DFT results

r2SCAN+D3(BJ) predicts that a neutral Cu interstitial in LaY2Cu2Al7 (space group C2/m) (36-atom cell, from the pure elements) has a defect formation enthalpy ΔH_f of 2.44 eV.
MACE-MPA-0 (machine-learned potential) gives a neutral Sc vacancy (V_{Sc}) in Sc2Y3 (space group R-3m) (Y-rich limit, 35-atom supercell) a defect formation enthalpy ΔH_f of 1.68 eV.
PET-OMat-S+D3(BJ) (machine-learned potential) predicts that a neutral Pt vacancy (V_{Pt}) in PtZrS3Se (space group P3m1) (24-atom simulation cell, with respect to the elemental phases) has a defect formation enthalpy ΔH_f of 3.43 eV.
DFT (PBEsol) predicts that a neutral Mn vacancy (V_{Mn}) in ZnMn2C (space group P6_3/mmc) (32-atom simulation cell, with respect to the elemental phases) has a defect formation enthalpy ΔH_f of 2.03 eV.
r2SCAN meta-GGA predicts that a neutral Y vacancy (V_{Y}) (next to 12 Si) in NiY2Si3 (space group P6/mmm) (24-atom simulation cell, with respect to the elemental phases) has a defect formation enthalpy ΔH_f of 4.34 eV.
r2SCAN meta-GGA gives a neutral Sb vacancy (site 2 of 3) in In2Al2AsSb3 (space group Pm) (32-atom cell, from the pure elements) (remark: doubtful) a defect formation enthalpy ΔH_f of 2.33 eV.
r2SCAN meta-GGA predicts that a neutral At vacancy (V_{At}) (site 2 of 3) in NaK4At5 (space group R-3m) (30-atom simulation cell, with respect to the elemental phases) has a defect formation enthalpy ΔH_f of 3.83 eV.
rVV10 gives a neutral Se vacancy (site 1 of 4) in Sn3Ge5Se5Te3 (space group Cm) (32-atom cell, from the pure elements) a defect formation enthalpy ΔH_f of 2.05 eV.